Simulation summary

PBEsol+SOC predicts that GdIrSi3 (I4mm, #107) has a density of states within about 0.2 eV of the Fermi level of 0.318 states/eV per atom, a largest spin moment on one atom of 6.688 μB and a largest orbital moment on one atom, in size of 0.093 μB.

HISS+SOC gives NbMo2Se2Te4 (P3m1, #156) (biaxial ε∥ = -4.5%, (0001) plane) a density of states within about 0.2 eV of the Fermi level of 0.373 states/eV per atom.

DFT (PBEsol) gives FeZn (Pm-3m, #221) a density of states within about 0.2 eV of the Fermi level of 1.055 states/eV per atom, a mean Fermi velocity of 2.886 10⁵ m/s, a spin polarisation near the Fermi level of -49.68 % and a largest spin moment on one atom of 2.136 μB.

DFT (PBEsol) predicts that MoRu3 (I4/mmm, #139) has a density of states within about 0.2 eV of the Fermi level of 0.891 states/eV per atom, a mean Fermi velocity of 5.031 10⁵ m/s, a Drude plasma energy (mean over directions) of 7.317 eV, a Drude plasma energy (in the basal plane) of 7.150 eV, a Drude plasma energy (along c) of 7.640 eV and a resistivity times mean free path, ρλ (mean over directions) of 5.846 10⁻¹⁶ Ω m².

DFT (PBEsol) gives Ni2In3 (P-3m1, #164) (-1.6% uniaxial deformation along [11-20]) a density of states within about 0.2 eV of the Fermi level of 0.328 states/eV per atom, an energy relative to the unstrained cell of 1.605 meV/atom and a uniaxial stress, positive in tension of -1.961 GPa.

r²SCAN+rVV10 gives Zn2In (Pmmn, #59) a density of states within about 0.2 eV of the Fermi level of 0.324 states/eV per atom.

hybrid DFT (HSE06) predicts that Nb3CrC4 (Pm-3m, #221) (biaxial ε∥ = +2%, (001) plane) has a density of states within about 0.2 eV of the Fermi level of 0.256 states/eV per atom, a spin polarisation near the Fermi level of -15.49 %, a largest spin moment on one atom of 2.553 μB, an energy relative to the unstrained cell of 17.33 meV/atom and a mean in-plane stress, positive in tension of 12.69 GPa.

DFT (r2SCAN) gives CaPdZn (Imma, #74) a density of states within about 0.2 eV of the Fermi level of 0.507 states/eV per atom, a Drude plasma energy (mean over directions) of 5.009 eV and a resistivity times mean free path, ρλ (mean over directions) of 12.40 10⁻¹⁶ Ω m².

r²SCAN+SOC predicts that Ag9Au (P4/mmm, #123) (remark: doubtful) has a density of states within about 0.2 eV of the Fermi level of 0.231 states/eV per atom.

r²SCAN+SOC gives TiV5 (P-3m1, #164) a density of states within about 0.2 eV of the Fermi level of 1.670 states/eV per atom.

DFT-LDA predicts that V2Pt (Fmmm, #69) has a density of states within about 0.2 eV of the Fermi level of 1.196 states/eV per atom and a mean Fermi velocity of 2.812 10⁵ m/s.

EV93 gives Ti3SSe5 (P3m1, #156) a density of states within about 0.2 eV of the Fermi level of 0.277 states/eV per atom.